DFT results

Crystal & Symmetry & Theory & Remark & Energy of mixing from Sb2AsPF and Sb2AsNF in the C2/m structure [meV/atom] \\
\hline
Sb4As2PNF2 & Cm & revPBE+D3(BJ) & doubtful: the cell and its end members may not have kept one structure & 33.87 \\